Computed values

At the PBEsol level, gallium replacing indium (next to 4 N) in AlIn<sub>3</sub>N<sub>3</sub>P (space group P3m1) (1 of 12 replaced) shows a D(E) averaged from about 0.4 eV below to about 0.4 eV above E<sub>F</sub> of 0.103 states/eV per atom.